crystal, symmetry, method, magnetic moment [μB per atom]
PtHfSi, "F-43m, No. 216", r²SCAN, 0.0